DFT results

## Y₃LaO₆ (C2), point defect Mg_La, 2a site (0, 0, 0), most favorable growth conditions for the defect
r2SCAN with HSE06 band edges results
defect formation energy of the +1 charge state for EF at the valence band edge: 1.62 eV
defect formation energy of the 0 charge state for EF at the valence band edge: 2.35 eV
defect formation energy of the -1 charge state for EF at the valence band edge: 3.49 eV

## Zr2Fe3Si (P63/mmc), (10-10) surface, ending in Zr2Fe over 2 Fe
r2SCAN results
electron work function: 3.87 eV

## thortveitite-type Ca2As2O7 (C2/m)
r2SCAN results
average volume per atom: 14.4 Å³/atom

## ordered ZnTe₀.₅Se₀.₅ (Cm), point defect Te_Zn, crystallographic site 2a located at 0.24, 0, 0.75
DD-RSH-CAM results
(−2/−1) double acceptor level above the valence band: 1.95 eV
(−2/−1) double acceptor level below the conduction band: 0.65 eV

## Ni5InP (P4/mmm), (100) surface, ending in half a plane of Ni2In over Ni3P
r2SCAN results
specific surface energy: 2.00 J/m2

## (101̄2) PbHgSr surface (P6₃mc), Pb-terminated, with Hg and 2 Sr beneath
r2SCAN results
electron work function: 3.64 eV

## diamond (C), Sn_C–Sn_C
HSE06 results
remark: Sn_C–Sn_C(+2) may not be converged; Sn_C–Sn_C(+1) may not be converged
(+1/+2) double donor level above the valence band: 1.07 eV
(+1/+2) double donor level below the conduction band: 4.24 eV

## Ti₂In₂O₇ (C2/m), point defect Inᵢ
r2SCAN with HSE06 band edges results
PL FWHM (300 K, hole capture, initial charge +1): 0.61 eV